a regular Ge-Ge bond near the interface of GeO2 on Ge(001), 1.1 Å into the Ge from interface 1, total charge 0, reaction: Ge-Ge + H2 → Ge-H + H-Ge
functional: HISS
remark: one path at one site in one model; the reactants have a lower arrangement; not checked against measurements
E$_{IS}$ − E(site⁰) − E(H$_2$, gas): 0.73 eV

gas-phase dissociative electron attachment e⁻ + InH(NEt2) → InH + NEt2⁻
functional: PBE0-D3(BJ)//ωB97X-D3(BJ)
remark: not checked against measurements
thermochemical onset at 0 K: 0.45 eV

a free-standing (-111) film of 6 cation layers cut from monoclinic (P21/c) HfO2, bare, doped with 2 Dy for Hf and 1 O vacancy per 44 Å² cell, dopants in the second cation layer
functional: one-shot HSE06 on r2SCAN+rVV10 orbitals and geometries
remark: not checked against measurements
solution energy (taking up bixbyite Dy2O3 and giving off monoclinic HfO2): 0.456 eV per Dy

amorphous InGaZnO$_4$ cooled from the melt at 270 K/ps, In atom (bonded to 6 O; 3.47 Å from the defect) at interstitial H (charge -1; as a hydroxyl; nearest metals Ga at 2.2 Å, In at 2.6 Å, In at 2.6 Å, Zn at 2.9 Å and In at 3.4 Å)
functional: r²SCAN
remark: not checked against measurements; a learned potential made the glass; it may ionize in a larger cell; metals trap two of the electrons, and in HSE06 such forms are almost never as stable as charge +1; without the cell's charged background, about 0.2 eV higher per unit of positive charge; with the core hole its sign may differ
initial-state In 1s core-level shift (CLS) from the mean In binding energy in the defect-free film: -0.30 eV
In 1s binding energy shift without final-state effects, relative to the same atom in the absence of the defect: -0.05 eV

Ru_6/β-Si$_3$N$_4$(0001) (bare surface), lowest-lying isomer found, unreacted with the support
functional: rev-vdW-DF2
remark: the same calculation in r2SCAN+rVV10 missed its lab check; the surface is metastable, as it has a lower form
binding energy per atom relative to isolated adatoms (positive = bound): 0.28 eV
ΔE for detaching one adatom to infinite separation on the surface: 0.21 eV
per-atom energy with the bulk metal as zero: 1.31 eV
cohesive energy per atom of the adsorbed cluster, including its bonding to the surface, vs. free atoms (positive = bound): 5.85 eV
splitting energy into 4-atom + 2-atom adsorbed clusters: -0.45 eV
splitting energy into 3-atom + 3-atom adsorbed clusters: -1.26 eV

COH* → OH* + C* on Mo(111)
functional: r2SCAN+rVV10//rev-vdW-DF2
remark: the same calculation in rev-vdW-DF2 missed its lab check
E$_a$ from the adsorbed reactant: 0.36 eV

electron ionization of gaseous InH$_3$(CO) with neutral loss of InH$_3$ to leave CO⁺ and 2 free electrons
functional: PBE0-D3(BJ)//ωB97X-D3(BJ)
remark: not checked against measurements
thermochemical onset at 0 K: 14.23 eV

aqueous-phase reaction of F⁻ with Si(GeH$_3$)$_2$(SiH$_3$)-H (SiGe cluster model) that breaks the Si-H bond, plus 3 explicit H2O, etchant conc. 1 M, proceeding associatively
functional: r2SCAN-D4/SMD//B3LYP-D4
remark: this method missed its lab check; the change with temperature is unreliable
log₁₀(k$_{TST}$/s⁻¹) per bond (80 °C, [etchant] = 1 M): -5.5

process IrH(PF$_3$)$_4$(gas) + 1/4 CH$_3$CH$_2$I(gas) → Ir(solid) + 4 PF$_3$(gas) + 1/2 CH$_4$(gas) + 1/4 HI(gas)
functional: r2SCAN+rVV10//rev-vdW-DF2
remark: this method missed its lab check, putting depositions too far uphill
reaction energy without zero-point or thermal corrections: 2.70 eV
reaction Gibbs energy at 200 °C with all gaseous species at partial pressures of 1 bar: -0.16 eV
reaction Gibbs energy at 300 °C with all gaseous species at partial pressures of 1 bar: -0.70 eV
reaction Gibbs energy at 400 °C with all gaseous species at partial pressures of 1 bar: -1.24 eV

gaseous C2F6, name: hexafluoroethane
functional: binary-encounter-Bethe (BEB) theory on Hartree-Fock orbitals with an ωB97M-V threshold
remark: not checked against measurements; its ionization threshold is unsure
total ionization cross section at an incident electron energy of 15 eV: 0.0285 Å²
total ionization cross section at an incident electron energy of 20 eV: 0.283 Å²
total ionization cross section at an incident electron energy of 30 eV: 2.37 Å²
total ionization cross section at an incident electron energy of 50 eV: 5.43 Å²
total ionization cross section at an incident electron energy of 70 eV: 6.96 Å²
total ionization cross section at an incident electron energy of 100 eV: 7.87 Å²

loss of one H atom from adsorbed CH$_4$ to the Rh(111) surface, leaving CH$_3$* and H*, at a CH precoverage of 4.0 per nm², cell cross-section 1.01 nm^2
functional: RPBE//rev-vdW-DF2
E$_a$ from the adsorbed reactant: 0.92 eV
E$_{TS}$ − E(separately adsorbed products): 0.50 eV
apparent activation energy relative to the gas-phase reactant: 1.02 eV
transition-state destabilisation relative to the clean surface, both energies referenced to the gas (positive = less stable): -0.01 eV

ordered GeSe$_{0.75}$S$_{0.25}$ (No. 2), substitutional carbon impurity at the germanium site, alloy with ordered site occupancy, 2i crystallographic site with 3 adjacent selenium atoms, 2.55 Å away on average
functional: HSE06
nearest-neighbour C–Se distance, charge state +2: 1.85 Å
Δr(C) from the lattice site, q = +2: 1.23 Å
nearest-neighbour C–Se distance, charge state +1: 1.90 Å
Δr(C) from the lattice site, q = +1: 1.05 Å
nearest-neighbour C–Se distance, charge state 0: 2.00 Å
Δr(C) from the lattice site, q = 0: 0.64 Å